Compound & System & Method & Remark & Initial-state O 1s binding energy relative to the average for oxygen in the defect-free film [eV] & Defect-induced initial-state shift in the O 1s binding energy of the same atom [eV] \\
\hline
a-In-Ga-O (cation ratio In:Ga = 1:2) & O atom (neighbours Ga at 1.83 Å (which has 4 O), Ga at 1.89 Å (4 O), Ga at 1.99 Å (5 O); 2.67 Å from the defect) at interstitial H (charge -1; as H on metal; nearest metals In at 1.8 Å, Ga at 1.9 Å, Ga at 2.6 Å, In at 2.7 Å and Ga at 3.2 Å) & DFT-r2SCAN & not checked against measurements; a learned potential made the glass; usually not the lowest form at this charge; without the cell's charged background, about 0.2 eV higher per unit of positive charge; with the core hole its sign may differ & 0.27 & -0.48 \\
a-In-Ga-O (cation ratio In:Ga = 1:5) & O atom (neighbours Ga at 1.81 Å (which has 4 O), Ga at 1.89 Å (5 O), Ga at 2.00 Å (4 O); 2.4 Å from the defect) at an O vacancy with one H 4.1 Å away (charge +1; as H on metal; the missing O was bonded to 3 Ga; the metals nearest to the vacant site are Ga at 2.2 Å, Ga at 2.6 Å, Ga at 2.9 Å, Ga at 3.1 Å and Ga at 3.1 Å) & DFT-r2SCAN & not checked against measurements; a learned potential made the glass; without the cell's charged background, about 0.2 eV higher per unit of positive charge; with the core hole its sign may differ & -0.19 & -0.91 \\
amorphous multicomponent oxide with In, Ga and Zn cations in a mole ratio of 2:1:3 & O atom (bonded to 2 In, 1 Ga and 1 Zn; to 1 In, 1 Ga and 1 Zn without the defect; 3.48 Å from the defect) at interstitial H (charge +1; as a hydroxyl; nearest metals Ga at 2.2 Å, Zn at 2.4 Å, Zn at 2.6 Å, Ga at 2.9 Å and In at 2.9 Å) & DFT-r2SCAN & not checked against measurements; a learned potential made the glass; without the cell's charged background, about 0.2 eV higher per unit of positive charge; with the core hole its sign may differ & 0.28 & 0.22 \\
a-In-Ga-O (cation ratio In:Ga = 1:1) & O atom (bonded to 1 In and 2 Ga; 2.56 Å from the defect) at interstitial H (charge -1; as H on metal; nearest metals Ga at 1.8 Å, In at 2.1 Å, In at 2.3 Å, In at 3.0 Å and Ga at 3.3 Å) & DFT-r2SCAN & not checked against measurements; a learned potential made the glass; usually not the lowest form at this charge; without the cell's charged background, about 0.2 eV higher per unit of positive charge; with the core hole its sign may differ & 0.34 & -0.09 \\
amorphous In-Zn oxide (In:Zn = 5:1) & O atom (bonded to 3 In and 1 Zn; 2.11 Å from the defect) at interstitial H (charge +1; as a hydroxyl; nearest metals Zn at 2.3 Å, Zn at 2.3 Å, In at 2.5 Å, In at 2.6 Å and In at 2.7 Å) & DFT-r2SCAN & not checked against measurements; a learned potential made the glass; without the cell's charged background, about 0.2 eV higher per unit of positive charge; with the core hole its sign may differ & 0.17 & 0.18 \\
a-Ga-Zn-O (cation ratio Ga:Zn = 1:2) & O atom (bonded to 1 Ga and 3 Zn; 2.93 Å from the defect) at an O vacancy holding one H (charge +1; as H on metal; the missing O was bonded to 1 Ga and 3 Zn; nearest metals Zn at 1.8 Å, Zn at 1.9 Å, Zn at 2.8 Å, Ga at 3.0 Å and Zn at 3.2 Å) & DFT-r2SCAN & not checked against measurements; a learned potential made the glass; includes a lasting rearrangement of the glass; without the cell's charged background, about 0.2 eV higher per unit of positive charge; with the core hole its sign may differ & 0.33 & 0.19 \\
a-Ga-Zn-O (cation ratio Ga:Zn = 2:1) & O atom (bonded to 2 Ga and 2 Zn; to 2 Ga and 1 Zn without the defect; 2.77 Å from the defect) at an O vacancy holding one H (charge -1; as H on metal; the missing O was bonded to 2 Ga and 1 Zn; nearest metals Ga at 1.7 Å, Zn at 2.0 Å, Ga at 2.5 Å, Zn at 3.0 Å and Ga at 3.1 Å) & DFT-r2SCAN & not checked against measurements; a learned potential made the glass; metals trap two of the electrons; without the cell's charged background, about 0.2 eV higher per unit of positive charge; with the core hole its sign may differ & -0.12 & 0.22 \\
amorphous Ga-Zn oxide (Ga:Zn = 5:1) & O atom (bonded to 3 Ga; 3.49 Å from the defect) at interstitial H (charge -1; as a hydroxyl; nearest metals Ga at 2.3 Å, Ga at 2.4 Å, Ga at 2.6 Å, Zn at 2.7 Å and Ga at 3.1 Å) & DFT-r2SCAN & not checked against measurements; a learned potential made the glass; metals trap two of the electrons; without the cell's charged background, about 0.2 eV higher per unit of positive charge; with the core hole its sign may differ & -0.21 & -0.24 \\
amorphous multicomponent oxide with In, Ga and Zn cations in a mole ratio of 3:2:1 & O atom (bonded to 2 Ga and 2 Zn; 2.31 Å from the defect) at an O vacancy (charge +2; the missing O was bonded to 2 In, 1 Ga and 1 Zn; nearest metals In at 2.3 Å, In at 2.3 Å, Ga at 2.3 Å, Zn at 2.4 Å and Ga at 3.6 Å) & DFT-r2SCAN & not checked against measurements; a learned potential made the glass; includes a lasting rearrangement of the glass; without the cell's charged background, about 0.2 eV higher per unit of positive charge; with the core hole its sign may differ & 1.27 & 0.87 \\
a-Ga-Zn-O (cation ratio Ga:Zn = 1:5) & O atom (bonded to 1 Ga and 3 Zn; 3.26 Å from the defect) at interstitial H (charge +1; as a hydroxyl; nearest metals Zn at 2.4 Å, Ga at 2.5 Å, Zn at 2.6 Å, Ga at 2.6 Å and Zn at 2.8 Å) & DFT-r2SCAN & not checked against measurements; a learned potential made the glass; without the cell's charged background, about 0.2 eV higher per unit of positive charge; with the core hole its sign may differ & 0.17 & 0.10 \\
amorphous Ga2O3 & O atom (bonded to 3 Ga; 3.26 Å from the defect) at an O vacancy holding one H (charge -1; as H on metal; the missing O was bonded to 3 Ga; nearest metals Ga at 1.7 Å, Ga at 1.9 Å, Ga at 2.1 Å, Ga at 3.1 Å and Ga at 3.3 Å) & DFT-r2SCAN & not checked against measurements; a learned potential made the glass; metals trap two of the electrons; includes a lasting rearrangement of the glass; without the cell's charged background, about 0.2 eV higher per unit of positive charge; with the core hole its sign may differ & -0.34 & -0.18 \\
amorphous multicomponent oxide with In, Ga and Zn cations in a mole ratio of 3:1:2 & O atom (bonded to 3 In and 1 Zn; 3.69 Å from the defect) at an O vacancy (charge +2; the missing O was bonded to 2 In and 1 Zn; nearest metals Zn at 2.2 Å, In at 2.3 Å, In at 2.4 Å, Zn at 2.7 Å and In at 3.0 Å) & DFT-r2SCAN & not checked against measurements; a learned potential made the glass; includes a lasting rearrangement of the glass; without the cell's charged background, about 0.2 eV higher per unit of positive charge; with the core hole its sign may differ & -0.01 & 0.20 \\
am-InGaZnO4 & O atom (bonded to 1 In and 3 Zn; 2.32 Å from the defect) at an O vacancy with one H 2.7 Å away (charge -1; as H on metal; the missing O was bonded to 1 In and 3 Zn; the metals nearest to the vacant site are In at 1.4 Å, Zn at 2.2 Å, Zn at 2.4 Å, Zn at 3.0 Å and In at 3.2 Å) & DFT-r2SCAN & not checked against measurements; a learned potential made the glass; metals trap two of the electrons, and in HSE06 such forms are almost never as stable as charge +1; includes a lasting rearrangement of the glass; without the cell's charged background, about 0.2 eV higher per unit of positive charge; with the core hole its sign may differ & -0.75 & -0.67 \\
amorphous Ga-Zn oxide (Ga:Zn = 1:1) & O atom (bonded to 1 Ga and 3 Zn; 3.26 Å from the defect) at interstitial H (charge -1; as H on metal; nearest metals Zn at 1.7 Å, Zn at 1.7 Å, Ga at 2.6 Å, Ga at 3.0 Å and Zn at 3.4 Å) & DFT-r2SCAN & not checked against measurements; a learned potential made the glass; the structure isn't a minimum in HSE06; usually not the lowest form at this charge; without the cell's charged background, about 0.2 eV higher per unit of positive charge; with the core hole its sign may differ & 0.10 & 0.24 \\
amorphous In-Ga-Zn oxide (In:Ga:Zn = 2:3:1) & O atom (bonded to 1 In and 2 Ga; to 2 In and 1 Ga without the defect; 3.29 Å from the defect) at an O vacancy holding two H (charge +2; as one H on metal and a hydroxyl; the missing O was bonded to 2 In and 2 Ga; nearest metals Ga at 1.9 Å, Ga at 2.4 Å, In at 2.5 Å, In at 3.0 Å and In at 3.4 Å) & DFT-r2SCAN & not checked against measurements; a learned potential made the glass; without the cell's charged background, about 0.2 eV higher per unit of positive charge; with the core hole its sign may differ & 0.01 & 0.39 \\
amorphous In-Ga oxide (In:Ga = 2:1) & O atom (of a hydroxyl; neighbours In at 2.13 Å (which has 5 O), In at 2.14 Å (6 O); H at 0.977 Å; 0.98 Å from the defect) at interstitial H (charge +1; as a hydroxyl; nearest metals In at 2.6 Å, In at 2.8 Å, In at 2.8 Å, Ga at 3.3 Å and In at 3.6 Å) & DFT-r2SCAN & not checked against measurements; a learned potential made the glass; without the cell's charged background, about 0.2 eV higher per unit of positive charge; with the core hole its sign may differ & 0.44 & 0.52 \\